First-principles data

Crystal  Space group  System  Functional  Remark  Result
HfGe2O6  C2/c  Al on Hf's site, in the growth that favours it most  r2SCAN with HSE06 band edges  -  formation energy with Fermi level at valence band top (charge 0) 2.32 eV; formation energy with Fermi level at valence band top (charge -1) 3.86 eV
Nb3Co5  Cmmm  -  r2SCAN + SOC  -  magnetic anisotropy constant 0.098 MJ/m³; magnetic anisotropy energy 0.013 meV per magnetic atom
Ca₈Au₂Sn  C2/m  197Au Mössbauer parameters  DFT-r2SCAN  -  quadrupole splitting (Au) 0.89 mm/s; field gradient Vzz (Au) 7.94 ×10²¹ V/m²; field gradient's asymmetry (Au) 0.58
Mg₂ZnS₃  Cc  -  DFT-r2SCAN  -  rms displacement at 298 K (Mg, a) 0.108 Å; rms displacement at 298 K (Mg, b) 0.108 Å; rms displacement at 298 K (Mg, c) 0.109 Å; rms displacement at 298 K (Zn, a) 0.108 Å; rms displacement at 298 K (Zn, b) 0.108 Å; rms displacement at 298 K (Zn, c) 0.108 Å
Cs₂Au₂Se₃  C2/c  -  r2SCAN+rVV10  -  quadrupole coupling size (Au) 675 MHz; highest NQR line (Au) 338 MHz
Ag₂MgSiS₄  I-42m  -  GW (G0W0 from r2SCAN)  -  calculated band gap 3.1 eV
KSn4(PO4)3  R3c  at 300 K  DFT-r2SCAN  -  lattice thermal conductivity (a) 0.96 W/(m K); lattice thermal conductivity (b) 0.96 W/(m K); lattice thermal conductivity (c) 1.1 W/(m K)
Cs₄NaMn₃Br₁₂  Im-3m  -  DFT-r2SCAN  -  Curie temperature 126 K; mean field temperature 225 K; Curie Weiss temperature 225 K; magnon bandwidth 54 meV
Y₄RhBr₅  C2/m  -  r2SCAN+rVV10  -  plasma frequency 0.70 eV; rms Fermi velocity 1.99 ×10⁵ m/s; resistivity times mean free path 216 ×10⁻¹⁶ Ω m²; lowest plasma frequency 0.28 eV; highest plasma frequency 1.01 eV; resistivity times mean free path along best axis 113 ×10⁻¹⁶ Ω m²
Fe3Ni2Rh3  Immm  -  r2SCAN + SOC  -  magnetic anisotropy constant 1.12 MJ/m³; magnetic anisotropy energy 0.14 meV per magnetic atom; magnetic anisotropy field 1.7 T; magnetic hardness parameter 0.71; bound on the energy product 549 kJ/m³
Co₂TiIn  P4/mmm  -  r2SCAN + SOC  -  magnetic anisotropy constant -0.88 MJ/m³; magnetic anisotropy energy -0.16 meV per magnetic atom
La3PN  P21/m  -  r2SCAN+rVV10  -  formation energy -1.3 eV/atom
Ba₂NH  R-3m  La-on-Ba substitution, at the defect's most favorable μ limit  r2SCAN with HSE06 band edges  further charges may be stable  formation energy with Fermi level in mid gap -0.49 eV
NaC₂O₂  P2₁/c  at a temperature of 300 K  DFT-r2SCAN  -  heat capacity weighted anharmonic linewidth percent of frequency 4.4
witherite (BaCO₃)  Pnma  Na-on-Ba substitution, at the defect's most favorable μ limit  r2SCAN with HSE06 band edges  further charges may be stable  formation energy with Fermi level at valence band top (charge 0) 1.10 eV
Rb₄LaNp₃O₁₂  C2/m  -  r2SCAN+U  -  energy above hull 16 meV/atom
La₆PtAu₂N  P2₁/c  197Au Mössbauer parameters  DFT-r2SCAN  -  quadrupole splitting (Au) -1.85 mm/s; field gradient Vzz (Au) -15.2 ×10²¹ V/m²; field gradient's asymmetry (Au) 0.96
Ni₂Pt₃Au  P4/mmm  197Au Mössbauer parameters  DFT-r2SCAN  -  quadrupole splitting (Au) 0.05 mm/s; field gradient Vzz (Au) 0.45 ×10²¹ V/m²; field gradient's asymmetry (Au) 0.00
K2(OH)Br  P21/m  Cl on O's site, in the growth that favours it most  r2SCAN with HSE06 band edges  -  formation energy with Fermi level at valence band top (charge +1) 0.10 eV
ZrIr2 on AlGaN2(10-10)  -  -  r2SCAN with HSE06 band edges  this method failed its lab check  electron barrier 1.99 eV; hole barrier 2.20 eV
TiPtCuAu  I-4m2  -  DFT-r2SCAN  -  field gradient Vzz (Pt) -11.3 ×10²¹ V/m²; field gradient's asymmetry (Pt) 0.00
K₂CaNpSe₄  P2/m  -  r2SCAN+rVV10  -  mean Bader basin volume (K) 21.5 Å³; mean Bader basin volume (Ca) 13.9 Å³; mean Bader basin volume (Np) 20.6 Å³; mean Bader basin volume (Se) 39.2 Å³
RbCrSnO₄  Pm  -  r2SCAN + SOC  -  orbital moments (spins along [0.32 0 1], Cr) -0.026 μB
Y7Au2S2  Imm2  197Au Mössbauer spectrum  DFT-r2SCAN  -  quadrupole splitting (Au) -2.38 mm/s; field gradient Vzz (Au) -20.2 ×10²¹ V/m²; field gradient's asymmetry (Au) 0.84
BaAu₂Ga₂Sn  P-3m1  -  DFT-r2SCAN  -  quadrupole coupling size (Au) 166 MHz; highest NQR line (Au) 83.2 MHz
CrVMo₂O₆  R3  -  DFT-r2SCAN  -  Neel temperature 338 K; mean field temperature 606 K
La₃RhIrPdSn₃  P-6  193Ir Mössbauer parameters  DFT-r2SCAN  -  quadrupole splitting (Ir) 7.26 mm/s; field gradient Vzz (Ir) 47.1 ×10²¹ V/m²; field gradient's asymmetry (Ir) 0.00
hexagonal perovskite Ba₅Ta₄O₁₅  -  interstitial Ba, at the defect's most favorable μ limit  r2SCAN with HSE06 band edges  -  formation energy with Fermi level at valence band top (charge +2) -2.64 eV; formation energy with Fermi level at valence band top (charge +1) 1.84 eV; formation energy with Fermi level at valence band top (charge 0) 6.36 eV
ZnPdTeO₆  P-31c  -  DFT-r2SCAN  -  hole polaron mass 10 m_e
a-Zr₀.₅₇Ti₀.₂₂Bi₀.₂₁O₁.₈₉₅  -  -  DFT-r2SCAN  a learned potential made the glass  static dielectric constant 27.763
PdAgAu₂  P4/mmm  -  DFT-r2SCAN  -  field gradient Vzz (Au) 3.22 ×10²¹ V/m²; field gradient's asymmetry (Au) 0.00; quadrupole coupling size (Au) 42.5 MHz; highest NQR line (Au) 21.3 MHz
K2RhCl6  Fm-3m  -  DFT-HSE06  -  sizes of the largest moments within atomic spheres (Rh) 0.73 μB